| formula | case | functional | remark | Ga 2p BE shift vs. mean Ga BE of the defect-free film [eV] |
|---|---|---|---|---|
| amorphous Ga-Zn mixed oxide with a molar Ga-to-Zn ratio of 5:1 | Ga atom (neighbours O at 1.85, 1.90 and 1.92 Å; H at 1.53 Å; nearest metal Zn at 2.90 Å; 1.53 Å from the defect) at an O vacancy holding two H (charge +2; as one H on metal and a hydroxyl; the missing O was bonded to 3 Ga; nearest metals Ga at 1.6 Å, Ga at 2.6 Å, Ga at 3.0 Å, Ga at 3.3 Å and Ga at 3.3 Å) | HSE06 ΔSCF on r2SCAN geometries | not checked against measurements; a learned potential made the glass; without the cell's charged background, about 0.2 eV higher per unit of positive charge | 0.19 |